Simulation summary

Formula, Space group, Theory, Volumetric mass density [g/cm3], Energy above the lowest-energy combination of other phases [meV atom⁻¹], Cohesive energy [eV/atom]
rhombohedral Nb3TeI7, No. 160, r2SCAN+rVV10, 5.96, 9, 3.67